r2SCAN+rVV10 gives RbAuTe (P6₃/mmc) an energy of formation of -0.74 eV per atom.